PBEsol predicts that HfFe₄Pd (F-43m) has a K_0 of 185 GPa.
r2SCAN gives CrIr₇ (Fm-3m) (remark: doubtful) a K_0 of 345 GPa.
PBEsol predicts that CsNiIrCl₆ (P312) has a K_0 of 23 GPa.
r2SCAN predicts that Mo₄AgGeC₂ (P-6m2) has a K_0 of 201 GPa.